DFT results

| crystal | system | theory | Ni-C distance in the transition state (breaking bond) [Å] | magnitude of the transition state's imaginary frequency (rigid slab) [cm-1] | net Bader charge on the adsorbate in the transition state [e] | zero-point correction to the forward barrier [eV] |
|---|---|---|---|---|---|---|
| Ni(CO)<sub>4</sub>* → Ni(CO)<sub>3</sub>* + CO* on H-precovered, Si-terminated NiSi<sub>2</sub>(111) (5.2 H/nm²) | slab cell with a surface area of 1.15 nm² | rev-vdW-DF2 | 2.24 | 89 | -1.04 | -0.05 |